DFT results

* reaction Ru(C2H5)Cp(CO)2* → Ru(cyclo[CCHCHCHCH])(C2H5)(CO)2* + H* on Ru(10-15) precovered with 1.8 (Cp) per nm², cell cross-section 1.69 nm^2: rev-vdW-DF2 TS C···H distance (bond cleavage) 1.39 Å, ν_imag of the transition state (magnitude, slab frozen) 582 cm^-1, total net Bader charge of the adsorbed species in the TS geometry -1.35 e, change in forward activation energy on including zero-point energy -0.17 eV
* 3C-gallium monophosphide, defect pair of P-site N and a Ga vacancy (N_P–V_Ga), charge -2, spin 1/2, about C1 symmetry, nucleus: P with 4 Ga at 2.36 to 2.38 Å, 3.94 Å from the atom with the most spin: PBEsol on HSE06 geometries Voronoi spin population of the atom 0.028 electrons